DFT results

[r2SCAN+U+rVV10] HgFe2Br6Cl2 [P-3]: me* (DOS) = 5.0 m0, effective density of states at the conduction band edge at room temperature = 2.8e+20 cm^-3, spacing of the two lowest conduction bands in the spin channel of the CBM = 0.12 eV, effective mass of a hole (m*h) = 3.5 m0, density-of-states mass md* for holes = 4.2 m0, VB effective density of states at room temperature = 2.1e+20 cm^-3
[r2SCAN meta-GGA] BaCa3(CO3)4 [R32]: me* (DOS) = 2.6 m0, effective density of states at the conduction band edge at room temperature = 1.1e+20 cm^-3, E_CB2 − E_CB1 = 0.14 eV, effective mass of a hole (m*h) = 5.3 m0, density-of-states mass md* for holes = 4.3 m0, VB effective density of states at room temperature = 2.2e+20 cm^-3
[r2SCAN+U] CaLaCoNbO6 [Pc]: me* (DOS) = 6.9 m0, effective density of states at the conduction band edge at room temperature = 4.6e+20 cm^-3, spacing of the two lowest conduction bands in the spin channel of the CBM = 0.00 eV, effective mass of a hole (m*h) = 6.3 m0, density-of-states mass md* for holes = 10 m0, VB effective density of states at room temperature = 7.9e+20 cm^-3
[r2SCAN+rVV10] Ca4Sb2Te [I-42d]: me* (DOS) = 5.0 m0, effective density of states at the conduction band edge at room temperature = 2.8e+20 cm^-3, E_CB2 − E_CB1 = 0.00 eV, effective mass of a hole (m*h) = 0.46 m0, density-of-states mass md* for holes = 0.71 m0, VB effective density of states at room temperature = 1.5e+19 cm^-3
[r2SCAN meta-GGA] Na2C2 [I41/acd]: me* (DOS) = 1.2 m0, effective density of states at the conduction band edge at room temperature = 3.4e+19 cm^-3, E_CB2 − E_CB1 = 0.00 eV, effective mass of a hole (m*h) = 4.5 m0, density-of-states mass md* for holes = 4.4 m0, VB effective density of states at room temperature = 2.3e+20 cm^-3
[r2SCAN+U+rVV10] TlFeBr4 [Pnna]: me* (DOS) = 9.5 m0, effective density of states at the conduction band edge at room temperature = 7.4e+20 cm^-3, spacing of the two lowest conduction bands in the spin channel of the CBM = 0.00 eV, effective mass of a hole (m*h) = 4.1 m0, density-of-states mass md* for holes = 4.8 m0, VB effective density of states at room temperature = 2.6e+20 cm^-3
[r2SCAN+rVV10] C9H11N3O2 [Cc]: me* (DOS) = 15 m0, effective density of states at the conduction band edge at room temperature = 1.5e+21 cm^-3, E_CB2 − E_CB1 = 0.00 eV, effective mass of a hole (m*h) = 17 m0, density-of-states mass md* for holes = 14 m0, VB effective density of states at room temperature = 1.4e+21 cm^-3
[r2SCAN meta-GGA] CdCN2 [R-3m]: me* (DOS) = 0.76 m0, effective density of states at the conduction band edge at room temperature = 1.6e+19 cm^-3, E_CB2 − E_CB1 = 3.39 eV, effective mass of a hole (m*h) = 0.85 m0, density-of-states mass md* for holes = 5.6 m0, VB effective density of states at room temperature = 3.3e+20 cm^-3
[r2SCAN meta-GGA] YNbRh2Bi2 [Pmn21]: me* (DOS) = 1.6 m0, effective density of states at the conduction band edge at room temperature = 5.1e+19 cm^-3, E_CB2 − E_CB1 = 0.00 eV, effective mass of a hole (m*h) = 0.65 m0, density-of-states mass md* for holes = 1.1 m0, VB effective density of states at room temperature = 2.8e+19 cm^-3
[r2SCAN+rVV10] C12H10N4O2 [P21/c]: me* (DOS) = 2.4 m0, effective density of states at the conduction band edge at room temperature = 9.2e+19 cm^-3, E_CB2 − E_CB1 = 0.00 eV, effective mass of a hole (m*h) = 8.9 m0, density-of-states mass md* for holes = 10 m0, VB effective density of states at room temperature = 8.1e+20 cm^-3
[r2SCAN+U] Sr2CrSbO6 [P21/c]: me* (DOS) = 0.74 m0, effective density of states at the conduction band edge at room temperature = 1.6e+19 cm^-3, spacing of the two lowest conduction bands in the spin channel of the CBM = 0.13 eV, effective mass of a hole (m*h) = 3.6 m0, density-of-states mass md* for holes = 4.3 m0, VB effective density of states at room temperature = 2.2e+20 cm^-3
[r2SCAN meta-GGA] Pm3AuO6 [P-1]: me* (DOS) = 3.8 m0, effective density of states at the conduction band edge at room temperature = 1.8e+20 cm^-3, E_CB2 − E_CB1 = 2.75 eV, effective mass of a hole (m*h) = 2.0 m0, density-of-states mass md* for holes = 2.8 m0, VB effective density of states at room temperature = 1.2e+20 cm^-3
[r2SCAN+rVV10] Zn2PI [I-42d]: me* (DOS) = 0.19 m0, effective density of states at the conduction band edge at room temperature = 2e+18 cm^-3, E_CB2 − E_CB1 = 0.04 eV, effective mass of a hole (m*h) = 0.60 m0, density-of-states mass md* for holes = 1.5 m0, VB effective density of states at room temperature = 4.7e+19 cm^-3
[r2SCAN+rVV10] Sr2US4 [Pbam]: me* (DOS) = 3.8 m0, effective density of states at the conduction band edge at room temperature = 1.8e+20 cm^-3, spacing of the two lowest conduction bands in the spin channel of the CBM = 0.00 eV, energy separation to the opposite-spin conduction band minimum = 0.91 eV, effective mass of a hole (m*h) = 3.3 m0, density-of-states mass md* for holes = 4.8 m0
[r2SCAN meta-GGA] SrTaO2N (strontium tantalum oxynitride) [Ama2]: me* (DOS) = 1.4 m0, effective density of states at the conduction band edge at room temperature = 4.4e+19 cm^-3, E_CB2 − E_CB1 = 0.00 eV, effective mass of a hole (m*h) = 1.2 m0, density-of-states mass md* for holes = 3.1 m0, VB effective density of states at room temperature = 1.4e+20 cm^-3
[r2SCAN meta-GGA] Na2CdGe2S6 [Cc]: me* (DOS) = 0.80 m0, effective density of states at the conduction band edge at room temperature = 1.8e+19 cm^-3, E_CB2 − E_CB1 = 0.00 eV, effective mass of a hole (m*h) = 1.7 m0, density-of-states mass md* for holes = 1.7 m0, VB effective density of states at room temperature = 5.7e+19 cm^-3